Calculated properties

Calculations on tetragonal Zr4MoGe3 in I4/mcm with PBEsol yield an electronic DOS in a window of about ±0.4 eV centered on the Fermi energy of 0.618 states/eV per atom, a G_Hill of 73.84 GPa, a Hill-averaged Young's modulus of 190.7 GPa, an elastic constant C11 of 282.8 GPa, an elastic constant C12 of 111.1 GPa and an elastic constant C13 of 76.51 GPa. With EAM (force field), we obtain for orthorhombic Ag4Co in Ibam (+1.5% uniaxial strain along [100], other dimensions held) a strain energy of 1.347 meV per atom and a σ_uniaxial (tensile > 0) of 1.706 GPa. With MACE-MPA-0 (machine-learned potential), we obtain for CoAu2CuIn in P3m1 an E_f of 0.2 eV atom⁻¹. With r2SCAN, we obtain for pyrochlore scandium disilicate in Fd-3m an E_f of -3.4 eV atom⁻¹. With MACE-MPA-0 (machine-learned potential), we obtain for monoclinic Co3Pt7 in C2/m a G_Hill of 97.34 GPa, a Hill-averaged Young's modulus of 258.6 GPa, a VRH Poisson's ratio of 0.328, a longitudinal sound velocity v_l (polycrystalline) of 4.637 km/s, a transverse wave speed c_T in a polycrystalline solid of 2.346 km/s and a Debye temperature from elastic constants of 321.2 K. With r2SCAN, we obtain for orthorhombic Ti4RhCu in Cmmm (on the lattice of Hf4RhCu) an optical reflectance for 589 nm light of 61.91 %, a refractive index at 589 nm of 2.249, a k at 589 nm of 3.614, a refractive index at 193 nm of 0.972 and a k at 193 nm of 1.671. With PBEsol, we obtain for monoclinic Ge6SnSi3C6 in Pm (+2% biaxial strain in the (001) plane, other dimensions held) (remark: doubtful: the gap is so narrow that the bands may be inverted) a m_e* of 0.55 mₑ. With HSE06, we obtain for trigonal IrCoPbO6 in P-31m a magnetic moment per atom of 0.1 Bohr magnetons per atom. Calculations on hexagonal LaNi in P6_3/mmc with HSE06 yield an electronic DOS in a window of about ±0.2 eV centered on the Fermi energy of 0.665 states/eV per atom and an avg. Fermi velocity v_F of 4.808 10⁵ m/s. Calculations on hexagonal TiNi7 in P-6m2 with PET-OMat-S (machine-learned potential) yield a volume per atom of 11 Å^3/atom. Calculations on tetragonal MgSc4Co5 in P4/mmm with PBEsol yield a volume per atom of 14 Å^3/atom. With RS-DDH, we obtain for monoclinic XeC2O4F2 in C2/m a theoretical energy gap of 7.4 eV. Calculations on hexagonal UAgSi in P6_3/mmc with HSE06 yield an electronic DOS in a window of about ±0.2 eV centered on the Fermi energy of 0.450 states/eV per atom, an electron spin polarization in an energy window around E_F of 38.61 % and a maximum local spin moment of 2.376 μB. With r2SCAN+rVV10, we obtain for orthorhombic Mg3MnO4 in Cmmm a maximum local spin moment of 4.334 μB. With PBEsol, we obtain for Mg6Cd2Zn4Te3S9 in Pm a median energy of optical transitions of 5.560 eV. Calculations on Na2AgCoCl6 in P-3m1 with r2SCAN (remark: doubtful) yield a m_h* (harmonic average over directions) of 2.749 mₑ.